{"compound": "ThCdBr6", "space_group": "C2/m, no. 12", "method": "HSE06+D3(BJ)", "calculated Eg (direct) [eV]": 4.209, "isotropic shear modulus μ (Hill approximation) [GPa]": 10.79, "VRH-averaged elastic modulus E [GPa]": 27.50, "Poisson's ratio from the Hill-averaged bulk and shear moduli": 0.275}
{"compound": "PtTiSr", "space_group": "P4/nmm, no. 129", "method": "DFT-r2SCAN", "ρ(300 K) [uOhm cm]": 34}
{"compound": "Au2Zr3Hf", "space_group": "P4mm, no. 99", "method": "DFT-HSE06", "remark": "without LO-TO splitting", "top zone-centre optical mode [1/cm]": 218}
{"compound": "Ga3P2Sb", "space_group": "P-4m2, no. 115", "system": "lattice parameters set to Al3P2Sb values", "method": "DFT-r2SCAN", "minimum optical phonon frequency ω_min at the Γ point (imaginary modes negative) [1/cm]": 48.39}